## tetragonal Cr₅Si₃ (space group I4/mcm)
AM05 results
net moment: 0.00 μB per atom